Calculated properties

Bi3SbSn4O14 (R-3m) | LAK (remark: doubtful: it includes the strain energy of another functional's geometry) | energy of mixing from Bi2Sn2O7 and Sb2Sn2O7 in the Fd-3m structure -1.889 meV/atom